According to PBEsol ΔSCF on r2SCAN+rVV10 geometries, a surface O atom (bonded to H and Hf, and to Ga of the adsorbate; accepting an H bond from O; 0.1 Å above the adsorbate-free surface's top heavy atom) beside intact adsorbed GaMe3 on hydroxylated monoclinic HfO2(-111), with 2.3 terminal OH and 2.3 bridging OH per nm² (coverage 0.76 per nm²) (remark: its lab check passed, but had no case like this) has an O 1s BE (vs. E_vac of the adsorbate-free surface, one-point calibration to experiment) of 536.69 eV and a ΔBE(O 1s) vs. the substrate peak of 1.34 eV.
According to rev-vdW-DF2//r2SCAN+rVV10, the removal of one surface atom as GeF4(g) on Si0.5Ge0.5(100)-(2×1) with one H per dimer atom, after adsorption of 3.3 HF per nm² (surface area of 1.23 nm² per cell) (remark: not checked against measurements; a rebuilt layer, which a real surface needn't reach; an upper bound; one random arrangement of the alloy) has an energy of removal at the most favourable site found, using surface ligands where any are needed of 5.86 eV.
At the r2SCAN+rVV10 level, the etch step *WCl3 + *Cl → WCl4(g) (the W is an adatom, and takes Cl from the terrace) on W(110) whose terrace holds 3.5 Cl atoms per nm² (surface area of 1.13 nm² per cell) shows a ΔE_ZPE for the activation barrier of -0.02 eV.
According to harmonic transition-state theory on optB88-vdW//rev-vdW-DF2, dissociation of adsorbed BBB into adsorbed B2 and an adsorbed B atom on Si-terminated PtSi(011) (axes b < a < c) (remark: the same calculation in rev-vdW-DF2 missed its lab check on barriers; the surface itself rearranges; a lower minimum than the products' lies just after the saddle) has a log10(k_rev/s⁻¹) at 300 °C, per site at unit coverages of 12.2.
At the LAK on r2SCAN geometries level, an H atom (neighbours Ga at 1.71 Å (which has 3 O), Ga at 1.74 Å (4 O); nearest O at 2.50 and 2.58 Å) at an O vacancy holding one H (charge 0; as H on metal; the missing O was bonded to 3 Ga; nearest metals Ga at 1.8 Å, Ga at 1.8 Å, Ga at 1.9 Å, Ga at 3.1 Å and Ga at 3.7 Å) in amorphous Ga2O3 (a-Ga2O3) (remark: not checked against measurements; a learned potential made the glass; this form is never the stable one in HSE06) shows a Fermi contact term of the ¹H hyperfine interaction of -1.5 MHz, a ¹H hyperfine coupling tensor principal component (smallest in magnitude) of 0.9 MHz, a principal value of A(¹H) with the second-largest magnitude of -2.5 MHz and a largest-magnitude principal value of the ¹H hyperfine tensor of -2.9 MHz.
At the r2SCAN+rVV10 level, a freestanding Hf0.5Zr0.5O2 membrane with (110) faces and 8 cation layers, derived from the polar oIII polymorph (Pca2_1) (polar axis: c, cation order: alternating Hf/Zr planes, added O (as peroxide): 3 per face per 37 Å² cell) (remark: not checked against measurements) shows a bond length averaged over cation layer 1 counting inward from the surface with the higher vacuum level E_vac of 2.104 Å, a bond length averaged over cation layer 2 counting inward from the surface with the higher vacuum level E_vac of 2.116 Å, a bond length averaged over cation layer 3 counting inward from the surface with the higher vacuum level E_vac of 2.142 Å, a bond length averaged over cation layer 4 counting inward from the surface with the higher vacuum level E_vac of 2.138 Å, a bond length averaged over cation layer 5 counting inward from the surface with the higher vacuum level E_vac of 2.139 Å and a bond length averaged over cation layer 6 counting inward from the surface with the higher vacuum level E_vac of 2.142 Å.
At the rev-vdW-DF2 level, the sulfur adatom defect on an unsupported 2H-WS2 monolayer with 4% in-plane biaxial tensile strain (remark: not checked against measurements) shows a binding energy of the free neutral atom to the sheet (positive if bound) of 2.02 eV.
At the detailed balance with unit sticking on optB88-vdW//rev-vdW-DF2 level, cyclo-CH2CH2CH2CH2CHCH_ads at the Cu(111) surface (remark: the same calculation in rev-vdW-DF2 missed its lab check on binding energies) shows a log10 k_des (s⁻¹) at 200 °C of 8.9, a log10 k_des (s⁻¹) at 300 °C of 10.1 and a log10 k_des (s⁻¹) at 400 °C of 10.9.
At the a collision-limit estimate on ωB97M-V//PBE0-D3(BJ) level, the gas-phase reaction ZrCp2(NMe2)2 → ZrCp2(NMe2) + NMe2 (remark: not checked against measurements) shows a log10(k∞,max/s⁻¹) at 200 °C of -11.1, a log10(k∞,max/s⁻¹) at 300 °C of -5.7 and a log10(k∞,max/s⁻¹) at 400 °C of -1.9.
According to r2SCAN-D4//ωB97X-D3(BJ), an intermediate formed when AlCl3 undergoes gas-phase ligand exchange with AlH(CH3)2 to yield AlHCl2 and Al(CH3)2Cl (in the singlet state, with the new bonds and those yet to be cleaved) (remark: not checked against measurements) has an enthalpy minus the summed enthalpies of the isolated reactants, all at 298 K of -153.3 kJ mol⁻¹.
At the HSE06 on r2SCAN geometries level, an O atom (bonded to 3 In and 1 Zn; 2.56 Å from the defect) at interstitial H (charge -1; as a hydroxyl; nearest metals Ga at 2.3 Å, In at 2.4 Å, In at 2.6 Å, Zn at 2.7 Å and In at 2.7 Å) in amorphous In-Ga-Zn oxide (In:Ga:Zn = 4:1:1) (remark: such values missed their lab check; a learned potential made the glass; metals trap two of the electrons, and in HSE06 such forms are almost never as stable as charge +1; the sign means little, as η is near 1) shows a ¹⁷O quadrupole coupling constant (C_Q) of -2.39 MHz.
According to detailed balance with unit sticking on RPBE//rev-vdW-DF2, NbBr3 adsorbed on Si-terminated NbSi2(10-12) (remark: the same calculation in rev-vdW-DF2 missed its lab check on binding energies; the surface itself rearranges) has a log10 k_des (s⁻¹) at 200 °C of -13.2, a log10 k_des (s⁻¹) at 300 °C of -7.6 and a log10 k_des (s⁻¹) at 400 °C of -3.7.
According to r2SCAN+rVV10//rev-vdW-DF2, the reaction Rh(acac)(CO)2* → Rh(CH3C(O)CHC(CH2)O)(CO)2* + H* on Rh(111) precovered with 6.4 CH3 per nm² (1.57 nm² cell, acac: acetylacetonate) (remark: the same calculation in rev-vdW-DF2 missed its lab check on clean surfaces' barriers; the barrier may be too high, as the path starts above the reactants' lowest state; the slab's lower magnetic state isn't used) has an energy barrier for the surface reaction from the adsorbed initial state of 1.10 eV, a transition-state energy referenced to the vapour-phase reactant of -1.80 eV and a transition-state destabilization relative to the clean surface, both energies referenced to the gas (positive = less stable) of 1.82 eV.
According to DFT-HSE06, the vacancy-Al pair (V_N–Al_Si) in β-Si3N4 (energetically preferred configuration in each charge state) (remark: the supercell may bias an open shell's anisotropy; not checked against measurements) has a thermodynamic transition level ε(0/-1) relative to the valence band maximum at a hydrostatic volumetric strain of -1.5% of 3.632 eV, a thermodynamic transition level ε(0/-1) relative to the valence band maximum at a hydrostatic volumetric strain of +1.5% of 3.530 eV, a (0/-1) charge transition level above the VBM at -2% biaxial strain in the (001) plane of 3.779 eV, a (0/-1) charge transition level above the VBM at +2% biaxial strain in the (001) plane of 3.419 eV, a (0/-1) charge transition level above the VBM at -1% strain under uniaxial stress along [100], most favorable defect orientation of 3.565 eV and a (0/-1) charge transition level above the VBM at +1% strain under uniaxial stress along [100], most favorable defect orientation of 3.478 eV.
At the DFT-PBEsol level, the step along [001] on the (110) surface of RuAl (Pm-3m) (stepped (430) surface, 14.7 Å terraces separated by unreconstructed monolayer-high steps, edge termination favored by PBEsol at the middle of the chemical potential range, least coordinated site Al with 8 neighbors, 0.5 Al atoms per period above the bulk-plus-terrace count, evaluated for the Al atom having 8 neighbors in a 3.09 Å radius) shows an atomic shift from the bulk-truncated position perpendicular to the vicinal plane (positive toward the vacuum) of -0.10 Å and an average bond length change relative to bulk of -2.1 %.
According to LC-ωPBE-D3(BJ)/SMD//B3LYP-D4, the aqueous cleavage of the Si-O bond of Si(OH)3-OHf(OH)3 (a cluster model of a silicate of Hf) by water (helped by H3PO4) (3 further explicit waters, etchant at 1 mol/L, associative path) (remark: this method missed its lab check; includes the metal's uptake of water; the metal may hold too few waters; forms with a further bridge, which can be much lower, were left out) has a reactant-complex free energy at 25 °C, referenced to the free reactants of -79.5 kJ mol⁻¹, a Gibbs free energy of the first transition state (Si-O bond formation and H transfer) relative to the separated reactants at 25 °C of 2.2 kJ mol⁻¹, a ΔG for forming the first intermediate, an adduct, from the separate reactants at 25 °C of -5.0 kJ mol⁻¹, a relative Gibbs energy of TS2 (hydrogen transfer, 25 °C, separated reactants as zero) of -0.5 kJ mol⁻¹, a ΔG(IM2) relative to isolated reactants (adduct, T = 25 °C) of 1.6 kJ mol⁻¹ and a Gibbs free energy change from the separated reactants to the product complex at 25 °C of -72.2 kJ mol⁻¹.
According to DFT-r2SCAN, an In atom (with a share of the trapped electrons; neighbours O at 2.12, 2.13, 2.14 and 2.34 Å; nearest metal In at 3.00 Å; 1.79 Å from the defect) at an O vacancy (charge 0; the missing O was bonded to 3 In; nearest metals In at 1.8 Å, In at 2.2 Å, In at 2.3 Å, In at 2.8 Å and Ga at 3.8 Å) in amorphous ternary oxide containing indium and gallium in a mole ratio of 3 to 1 (remark: not checked against measurements; a learned potential made the glass; with the core hole its sign may differ) has an In 1s binding energy shift without final-state effects, relative to the In average in the defect-free film of 0.50 eV and an In 1s BE shift (initial state only, same atom, defective minus pristine) of 0.38 eV.
At the LAK on r2SCAN geometries level, an O atom (bonded to 1 In and 3 Zn at 1.92 to 2.36 Å) in a-InGaZnO4 (cooling rate 3 K/ps) (pristine, quenched model 1) (remark: such values missed their lab check; a learned potential made the glass) shows a ¹⁷O quadrupole coupling constant (C_Q) of -2.27 MHz.
According to r2SCAN+rVV10 on rescaled rev-vdW-DF2 geometries, the Si-terminated (112) slab of tetragonal WSi2 with Pt substituted at one Si site 4.4 Å below the surface (remark: the same calculation in rev-vdW-DF2 missed its lab check on pure metals) has a formation energy of substitutional Pt on the Si site (referenced to the elemental solids) of 2.12 eV.
At the DD-RSH-CAM level, Co at an interstitial site (Co_i) in bixbyite In2O3 (Ia-3) (remark: a lower state may be missing; less sure for a partly filled d or f shell; the host's gap may be too wide; this method missed its lab check) shows an E(2+/3+) - E_VBM of 1.06 eV and an E_CBM - E(2+/3+) of 2.61 eV.
At the DFT-PBEsol level, Cu2SnTe3 (Imm2) (r2SCAN-optimized geometry with lattice parameters a < c < b) (remark: without dispersion, so weakly bound layers or chains may lie too far apart; it has a gap, or nearly one, in some functional, so may be no metal) shows a Fermi velocity averaged over the Fermi surface of 4.00 ×10⁵ m/s.
At the transition-state theory on r2SCAN+rVV10 level, the reaction [C4H9O3P]H* + Hf(MeCp)2Me(OMe) → [C4H9O3P]Hf(MeCp)2(OMe)* + CH4 (Hf(MeCp)2Me(OMe) = methoxo(methyl)bis(methylcyclopentadienyl)hafnium) at a full inhibitor layer of butylphosphonic acid (bound by BuPO3H2 + OH* → PC4H10O3* + H2O; 3.4 per nm²) on amorphous SiO2 with 4.1 OH/nm² (A = 1.45 nm², P = 10 Pa) (remark: not checked against measurements; from a constrained structure, not a true saddle; one patch of a glass that a learned potential made; the slab has a lower form; the top may be a constrained point on the way into the layer; with estimated vibrations) shows a k_B T² d ln k/dT for the reaction from the adsorbed state at 250 °C of 1.41 eV, a log10 of the forward prefactor in s⁻¹ at 250 °C, with the adsorbed state as the initial state of 11.2, a log10 of the forward rate constant from the adsorbed state (s⁻¹) at 250 °C of -2.4 and a lg of the reactive collision probability at the surface at 250 °C of -13.6.
At the DFT-HSE06 level, interstitial H in amorphous In-Ga-Zn oxide (In:Ga:Zn = 2:3:1) (mean over 3 sites with 2 Ga around the hydroxyl's O) (remark: a learned potential made the glass; not checked against measurements) shows a minimum single-hop proton migration barrier to another O, q = +1 of 0.55 eV.
At the HSE06 on r2SCAN geometries level, an O vacancy (charge +1; the missing O was bonded to 3 Ga; nearest metals Ga at 1.7 Å, Ga at 1.9 Å, Ga at 2.3 Å, In at 3.5 Å and Ga at 3.7 Å) in amorphous ternary oxide containing indium and gallium in a mole ratio of 1 to 5 (remark: not checked against measurements; a learned potential made the glass; this form is never the stable one in HSE06) shows an rms EPR linewidth ΔB_rms (whole pattern, In, Ga and H hyperfine structure) of 54.4 mT, a second-moment width √M_2 of the full In, Ga and H ESR hyperfine envelope omitting the nucleus with the largest share of M_2 of 23.8 mT and a spin participation ratio (as a fraction of a cell of about 180 atoms) of 0.038.